{"formula": "amorphous InGaZnO4 of low density (4.75 g/cm³)", "case": "O atom (neighbours In at 2.07 Å (which has 5 O), In at 2.15 Å (6 O), In at 2.17 Å (4 O), In at 2.27 Å (6 O); 2.79 Å from the defect) at an O vacancy (charge +1; the missing O was bonded to 3 In; nearest metals In at 2.0 Å, In at 2.2 Å, In at 2.3 Å, Ga at 3.3 Å and Ga at 3.7 Å)", "xc": "LAK on r2SCAN geometries", "remark": "not checked against measurements; a learned potential made the glass; this form is never the stable one in HSE06", "isotropic ¹⁷O hyperfine coupling [MHz]": -82.0, "principal ¹⁷O hyperfine value (smallest in size) [MHz]": -68.0, "principal ¹⁷O hyperfine value (middle in size) [MHz]": -68.0, "principal ¹⁷O hyperfine value (largest in size) [MHz]": -111}
{"formula": "gas-phase oxidative addition NbCp(CO)3 + SiH4 → NbH(SiH3)Cp(CO)3", "xc": "ωB97X-D3(BJ)", "Hirshfeld charge on the Nb in the first reactant [e]": 0.40, "Si-H distance (reacting bond in the second reactant) [Å]": 1.48, "Si-H Mayer bond order (reacting bond in the second reactant)": 0.96, "Hirshfeld charge on the Si in the second reactant [e]": 0.29}
{"formula": "initially bare (110)-oriented rutile TiO2 after a surface uptake of 2.6 × 10¹⁴ HF/cm²", "case": "surface area of 1.15 nm² per cell", "xc": "r2SCAN+rVV10", "remark": "a rebuilt layer, which a real surface needn't reach; from a provisional projection; sensitive to the slab's thickness", "mean ICOHP of the intact back bonds to O before the modification (surface Ti bonded to 1 F of the added atoms) [eV]": -4.24, "mean ICOHP of the intact back bonds to O after the modification (surface Ti bonded to 1 F of the added atoms) [eV]": -4.12}
{"formula": "gas-phase reaction LaCl3(CO) → LaCl3 + CO", "xc": "a collision-limit estimate on ωB97M(2)//PBE0-D3(BJ)", "remark": "not checked against measurements", "log10 of an upper bound on the high-pressure rate constant in s⁻¹ (200 °C)": 11.8, "log10 of an upper bound on the high-pressure rate constant in s⁻¹ (300 °C)": 12.7}